DFT results

DFT-r2SCAN run on 4H-SiC (space group P63mc), Al on Si's site next to interstitial C, 4H polytype, charge +3, Cs symmetry (remark: further local modes may be missing) finished: ⟨d(C–C)⟩ over 2 C neighbors of the defect C = 1.333 Å, mean separation of the defect's aluminum atom from 2 neighbouring carbon atoms = 1.870 Å, net integrated spin magnetization = 0 Bohr magnetons